We ran PBEsol on r2SCAN geometries on nickel impurity atoms dissolved in AlSc (space group Pm-3m, no. 221) (rich limits from the elemental reference phases or the onset of spontaneous vacancy formation, neglecting secondary compound phases) (remark: the same calculation in r2SCAN missed its lab check; may not be converged with the cell's size; this route is in doubt) and found that its Sc-rich equilibrium activation enthalpy of diffusion via V_Sc, with its most stable site as the zero of energy is 3.98 eV and its equilibrium activation energy for diffusion by the Sc vacancy mechanism, relative to its most stable site (Al-rich limit) is 2.06 eV.